DFT results

With DFT (PBEsol), we obtain for Lu₄S₄TeSe (No. 12) a G_VRH of 29.77 GPa, a Hill-averaged Young's modulus of 75.28 GPa, a Poisson's ratio (Hill) of 0.264, a longitudinal wave speed cL in a polycrystal of 3.751 km s⁻¹ and a polycrystalline shear wave velocity of 2.123 km s⁻¹.